At the r2SCAN level, AgCuO8Se2 (#2) shows a nearest-neighbour Se–O distance of 1.64 Å, a nearest-neighbour Cu–O distance of 1.93 Å and a nearest-neighbour Ag–O distance of 2.16 Å. At the r2SCAN level, AgCu3 (#12) shows a dNN(Cu–Cu) of 2.51 Å and a nearest-neighbour Cu–Ag distance of 2.62 Å.